compound	space group	theory	result
Sn4PSe3	P2/c, No. 13	r²SCAN+rVV10	average Sn Bader charge 0.91 e; average P Bader charge -1.01 e; average Se Bader charge -0.87 e
TiIr4Zn3 intermetallic	I4/mmm, No. 139	DFT (r2SCAN)	average Ti Bader charge 1.64 e; average Ir Bader charge -0.84 e; average Zn Bader charge 0.58 e
C12H8N2NaO8P	P-1, No. 2	r²SCAN+rVV10	average Na Bader charge 0.90 e; average C Bader charge 0.14 e; average P Bader charge 3.82 e; average O Bader charge -0.99 e; average N Bader charge 0.32 e; average H Bader charge 0.12 e
palladium gallium arsenide Pd2GaAs	P21/c, No. 14	DFT (r2SCAN)	average Pd Bader charge -0.31 e; average Ga Bader charge 0.59 e; average As Bader charge 0.02 e
Y2PtCu intermetallic	Pmn21, No. 31	DFT (r2SCAN)	average Y Bader charge 1.63 e; average Pt Bader charge -2.18 e; average Cu Bader charge -1.08 e
Ca7In10 intermetallic	R-3m, No. 166	DFT (r2SCAN)	average Ca Bader charge 1.31 e; average In Bader charge -0.92 e
Ca2Pd5Zn2Bi intermetallic	P4/mbm, No. 127	DFT (r2SCAN)	average Ca Bader charge 1.40 e; average Pd Bader charge -0.65 e; average Zn Bader charge 0.18 e; average Bi Bader charge 0.07 e
manganese germanide Mn2Ge	P-62m, No. 189	DFT (r2SCAN)	average Mn Bader charge 0.45 e; average Ge Bader charge -0.89 e
NiBr2F8	P-1, No. 2	r²SCAN+rVV10	average Ni Bader charge 1.48 e; average Br Bader charge 1.53 e; average F Bader charge -0.57 e
AlVF6	R-3	r²SCAN+U	average Al Bader charge 2.65 e; average V Bader charge 2.19 e; average F Bader charge -0.81 e
AsBr5Cl6	P-1	r²SCAN+rVV10	average As Bader charge 1.83 e; average Br Bader charge 0.09 e; average Cl Bader charge -0.38 e
WIrZn intermetallic	P4/nmm, No. 129	DFT (r2SCAN)	average W Bader charge 0.54 e; average Ir Bader charge -0.84 e; average Zn Bader charge 0.30 e
Mg2ZnGa3 intermetallic	Fmmm, No. 69	DFT (r2SCAN)	average Mg Bader charge 1.58 e; average Zn Bader charge -0.61 e; average Ga Bader charge -0.85 e
scandium tungsten boride ScWB3	Cmcm, No. 63	DFT (r2SCAN)	average Sc Bader charge 1.56 e; average W Bader charge 0.78 e; average B Bader charge -0.78 e
KRu2P2	I4/mmm	DFT (r2SCAN)	average K Bader charge 0.80 e; average Ru Bader charge -0.02 e; average P Bader charge -0.39 e
MgMn5Ti(PO4)6	P1, No. 1	r²SCAN+U	average Mg Bader charge 1.78 e; average Mn Bader charge 1.76 e; average Ti Bader charge 2.46 e; average P Bader charge 3.89 e; average O Bader charge -1.52 e